{"compound": "K3Au3P2", "space_group": "R-3m", "method": "r²SCAN+D4", "static k value": 13.3}
{"compound": "monoclinic La2LuAlO6", "space_group": "P2_1/c", "method": "r2SCAN meta-GGA", "static k value": 25.6}
{"compound": "trigonal BaBiAsO6", "space_group": "P312", "method": "DFT (PBEsol)", "static k value": 12.6}
{"compound": "monoclinic Ba3MoO6", "space_group": "C2/m", "system": "(001)-plane biaxial strain: +0.75%", "method": "DFT (PBEsol)", "static k value": 47.4}
{"compound": "monoclinic Na2MgZrSe4", "space_group": "P2/m", "method": "r2SCAN meta-GGA", "remark": "doubtful", "static k value": 27.6}
{"compound": "Cs2OsO2F4", "space_group": "C2/m", "system": "-1.2% uniaxial strain along [001]", "method": "r2SCAN meta-GGA", "static k value": 7.3}
{"compound": "BeZnTe2", "space_group": "P-4m2", "system": "+0.8% uniaxial strain along [110]", "method": "DFT (PBEsol)", "static k value": 10.1}
{"compound": "trigonal MgBeZnSe3", "space_group": "P3m1", "system": "+1.2% [1-100]/[0001] shear strain", "method": "DFT (PBEsol)", "static k value": 8.8}
{"compound": "Mg3Cd2HgS6", "space_group": "C2/m", "method": "DFT (PBEsol)", "static k value": 8.9}
{"compound": "Mg2ZnAsClI2", "space_group": "Pm", "method": "DFT (PBEsol)", "static k value": 8.2}
{"compound": "orthorhombic bismuth arsenate (BiAsO4)", "space_group": "Pbcn", "method": "r²SCAN+D3(BJ)", "static k value": 52.5}
{"compound": "monoclinic Ba2HgS2Br2", "space_group": "C2/m", "method": "DFT (PBEsol)", "static k value": 7.3}
{"compound": "NaNCO", "space_group": "R-3", "method": "DFT (PBEsol)", "static k value": 3.9}
{"compound": "cubic Sr3PBr3", "space_group": "Pm-3m", "method": "DFT (PBEsol)", "static k value": 11.1}
{"compound": "SrPbTeO6", "space_group": "P312", "method": "r2SCAN meta-GGA", "static k value": 10.2}
{"compound": "monoclinic ordered Mg0.5Cd0.5Te0.25S0.75", "space_group": "Cm", "method": "DFT (PBEsol)", "remark": "doubtful", "static k value": 8.8}
{"compound": "tetragonal Ga2AlBN4", "space_group": "P-42m", "method": "SOGGA", "static k value": 10.3}
{"compound": "orthorhombic Li2CaI4", "space_group": "Cmmm", "method": "r2SCAN meta-GGA", "static k value": 23.0}
{"compound": "monoclinic Y2C3N6", "space_group": "C2/m", "method": "r2SCAN meta-GGA", "static k value": 10.7}
{"compound": "rhombohedral MgLa2HfO6", "space_group": "R-3", "method": "r²SCAN+D3(BJ)", "static k value": 71.1}
{"compound": "cubic ordered RbCl0.25Br0.75", "space_group": "Pm-3m", "method": "DFT (PBEsol)", "static k value": 5.7, "lab value": "RbCl0.25Br0.75 (alloy, Fm-3m): static permittivity 5.08 (single crystal, 298 K)"}
{"compound": "tetragonal KNaSe", "space_group": "P4/nmm", "method": "GAM", "static k value": 10.4}
{"compound": "Sr2ZrO3F2", "space_group": "P4/nmm", "system": "on the lattice of Sr2TiO3F2", "method": "r2SCAN meta-GGA", "static k value": 10.6}
{"compound": "Sr4As2O", "space_group": "I4mm", "method": "r2SCAN meta-GGA", "static k value": 36.1}
{"compound": "Na2SrPbCl6", "space_group": "R3", "system": "+2.25% shear strain between [11-20] and [1-100]", "method": "DFT (PBEsol)", "static k value": 8.1}
{"compound": "triclinic Al2Sn2Si2O11", "space_group": "P-1", "method": "r²SCAN+D3(BJ)", "static k value": 7.8}
{"compound": "Mg2AgAlSe4", "space_group": "I-42m", "system": "+1.6% biaxial strain in the (001) plane", "method": "DFT (PBEsol)", "static k value": 8.3}
{"compound": "monoclinic SrMg4S2O3", "space_group": "Cm", "method": "r2SCAN meta-GGA", "static k value": 9.6}
{"compound": "tetragonal CdAlInS4", "space_group": "I-4", "method": "DFT (PBEsol)", "static k value": 9.8}
{"compound": "monoclinic BaSrV2O7", "space_group": "C2", "method": "DFT (PBEsol)", "static k value": 9.8}
{"compound": "monoclinic yttrium niobate (YNbO4)", "space_group": "P2/c", "method": "r²SCAN+D3(BJ)-ATM", "static k value": 16.4}
{"compound": "delafossite AgAlO2", "space_group": "R-3m", "system": "+1.5% shear strain between [0001] and [11-20]", "method": "DFT (PBEsol)", "static k value": 10.8}